DFT results

1. 4H-SiC (P6_3mc), iridium substitutional on silicon, 4H polytype, charge -2, spin 3/2, on the hexagonal site of Si, about C3v symmetry, nucleus: C with 4 Si at 1.88 to 1.90 Å, 4.77 Å from the atom with the most spin, mean of 3 alike: r2SCAN on HSE06 geometries Voronoi spin population of the atom 0.022 electrons
2. ferroelectric orthorhombic HfO2, hydrogen–lanthanum defect pair (H_i–La_Hf), charge +1, spin 1/2, about C1 symmetry, nucleus: Hf with 7 O at 2.02 to 2.29 Å, 2.09 Å from the atom with the most spin: DD-PBE0 on HSE06 geometries (remark: a lower, rearranged state exists; the electron may be partly the host's own) Voronoi spin population of the atom -0.011 electrons